Calculated properties

r2SCAN on HSE06 geometries predicts that Ba on Hf's site next to interstitial H in monoclinic HfO2 in P21/c (charge 0, spin 1/2, about C1 symmetry) (remark: this charge is never the stable one) has a total barium spin population of 0.02 electrons, a total hydrogen spin population of 0.00 electrons, a total hafnium spin population of -0.02 electrons and a total oxygen spin population of 1.00 electrons.
RPBE on rescaled rev-vdW-DF2 geometries predicts that one Sb solute atom at a substitutional site 2.0 Å under the FM Ni(111) surface (remark: the same calculation in rev-vdW-DF2 missed its lab check on pure metals) has a formation energy of substitutional Sb on the Ni site relative to SbH3(g) − 3/2 H2(g) and ferromagnetic Ni(s) of -0.96 eV and an E_segr from a like site at 4.0 Å depth to this site (negative if exothermic) of 0.02 eV.
r2SCAN+rVV10 predicts that the band of the O-H stretch of hydrogen-bonded OH bonded to two Zr (one mode per cell) at the reacting site after the step O-H* + HfCl4 → O-HfCl3* + HCl on hydroxylated m-ZrO2(001) (7.5 μ-OH per nm²) (cell area 1.1 nm²) (remark: such values missed their lab check in r2SCAN+rVV10; the product may have lower forms; rough for a hydrogen-bonded group) has an anharmonicity-corrected wavenumber (Morse model) of 2997 1/cm.
DD-PBE0 gives Cl on O's site in amorphous Ga-Zn oxide (Ga:Zn = 5:1) (remark: a learned potential made the glass; not checked against measurements; a lower hop is often missed; one hop doesn't show how mobile it is) a σ(E_m,min) over sites, Cl single hop, q = +1 of 0.98 eV.
r2SCAN molecular dynamics gives the recoil ejection of H from the surface of AlN(10-10) terminated by one NH2 per surface Al atom and one H per surface N atom (PKA: outermost H with 1 H–N bond to the surface, E_PKA = 5.518 eV, direction: outward normal, cell: 0.93 nm², temperature: 0 K, one trajectory) a restoring force F acting on the recoiling H atom at 1.77 fs of 5.17 eV/Å, a restoring force F acting on the recoiling H atom at 4.25 fs of 3.06 eV/Å, a restoring force F acting on the recoiling H atom at 9.01 fs of 0.60 eV/Å, a restoring force F acting on the recoiling H atom at 15.47 fs of 0.10 eV/Å and a restoring force F acting on the recoiling H atom at 22.55 fs of 0.03 eV/Å.
DD-RSH-CAM gives Er replacing Al (Er(Al)) in magnesium aluminate spinel (remark: a charge may not be stable; the host's gap may be too wide; the carriers may be the host's own; 4f levels left out) a (0/1-) thermodynamic transition level above the valence band edge of 9.05 eV and a (0/1-) thermodynamic transition level below the conduction band edge of 0.18 eV.
binary-encounter-Bethe (BEB) theory on G0W0 levels//ωB97X-D3(BJ) predicts that gaseous MoCl5(AsH3) (name: (arsine)pentachloromolybdenum) (remark: not checked against measurements) has a total electron-impact ionization cross section at 70 eV of 28.0 Å², a total electron-impact ionization cross section at 100 eV of 26.6 Å², a total electron-impact ionization cross section at 200 eV of 20.3 Å², a total electron-impact ionization cross section at 500 eV of 11.6 Å² and a total electron-impact ionization cross section at 1000 eV of 6.92 Å².
HSE06 gives the Mg-Li pair (Mg(Zn)–Li(Zn)) in IGZO in #10 (Ga and Zn ordered in rows, charge 0, spin 1/2, about C1 symmetry, nucleus: O with 2 Ga at 1.86 to 2.11 Å and 2 Zn at 2.03 to 2.04 Å, 2.65 Å from the atom with the most spin) a principal component of A(¹⁷O) with the smallest absolute value of 3.97 MHz, a ¹⁷O HFC principal value A_ii (second largest in magnitude) of 4.18 MHz, a largest-magnitude principal value of the ¹⁷O hyperfine tensor of -24.6 MHz and a core-polarization contribution to the ¹⁷O isotropic hyperfine coupling constant of 7.85 MHz.
r²SCAN predicts that F at the Σ3 (111)[1-10] symmetric tilt grain boundary in bcc W (interstitial, 1.44 solute atoms/nm²) has a minimum F-W internuclear distance of 2.25 Å, a Q_Bader of solute F of -0.82 e and a grain boundary expansion relative to the clean boundary, measured along the boundary normal of 0.07 Å.
ωB97M-V/C-PCM//B3LYP-D4 with no outer waters and a literature proton hydration energy gives the deprotonation of [Ga(C10H13N2O8)(H2O)] in water to give [Ga(C10H12N2O8)]⁻, H2O and H⁺ (ligand, in any protonation state: ethylenediaminetetraacetate) (remark: the same calculation in ωB97M-V/SMD missed its lab check) an acid dissociation constant (pKa) at 25 °C of -6.7.
RPBE ΔSCF on r2SCAN+rVV10 geometries gives an N atom (bonded to C and N, and to Ta of the surface) of intact adsorbed benzotriazole on bare, distorted (100) surface of cubic TaN (adsorbate coverage of 0.65 per nm²) (remark: its lab check passed, but had no case like this; the thin slab distorts; the surface is metastable, as it has a lower form; the slab is probably too thin, so it may be 0.4 eV off) an E_B(N 1s) (E_F = 0, calibrated to one experimental line) of 398.80 eV and a binding energy offset of the nitrogen 1s photoemission peak from the substrate's own peak of 0.35 eV.
PBEsol on HSE06 geometries predicts that Bi on Si's site in beta-Si3N4 in P63/m (charge -2, spin 1/2, about Cs symmetry, nucleus: N with 2 Si at 1.66 to 1.67 Å and 1 Bi at 2.39 Å, 2.39 Å from the atom with the most spin, mean of 2 alike) has an a_iso(¹⁴N) of 24.9 MHz, a ¹⁴N anisotropic hyperfine constant b (A∥ = a + 2b) of 3.93 MHz, a ¹⁴N NQCC of -1.81 MHz and a site spin magnetisation (Voronoi-cell integration) of 0.094 electrons.
rev-vdW-DF2//r2SCAN+rVV10 predicts that the reaction O(surface) + 2 HBr(g) → 2 Br(surface) + H2O(g) on initially bare bixbyite Y2O3(111), after replacing 4.6 O per nm² by 2 Br each (1.94 nm² cell) (remark: not checked against measurements; a rebuilt layer, which a real surface needn't reach) has a mean differential reaction energy over the range from zero to this coverage of -2.26 eV and a coverage-averaged reaction energy, 3.1 nm⁻² → this coverage of -1.08 eV.
r2SCAN on r2SCAN+rVV10 geometries predicts that bromine-doped 2H-MoS2 (P63/mmc) at a doping level of 3.7×10²⁰ atoms/cm³ (1% S-site substitution) (3D bulk layered phase, charge-neutral ordered dopants, undoped r2SCAN+rVV10 cell, dopant site with only a mirror plane (m), no spin-orbit) (remark: not checked against measurements; another form is close in energy, and other methods may prefer it) has an E_C,K − E_CBM (undoped host) of 0.064 eV and a Δ(E_K − E_CBM) of the conduction valley at K on doping of 0.022 eV.
optB88-vdW//rev-vdW-DF2 gives AlH2(iPr-amd) adsorbed on Co(0001) (iPr-amd: N,N'-diisopropylacetamidinate) (remark: the same calculation in rev-vdW-DF2 missed its lab check on binding energies) a harmonic free energy of adsorption at 10 Pa and 300 °C of -0.32 eV and a harmonic free energy of adsorption at 10 Pa and 400 °C of -0.01 eV.
ωB97M-V//ωB97X-D3(BJ) gives the gas-phase dissociative electron attachment e⁻ + SbMe2(OSiMe3) → SbMe(OSiMe3)⁻ + CH3 (remark: not checked against measurements) a 0 K thermochemical limit for the reaction of 1.39 eV.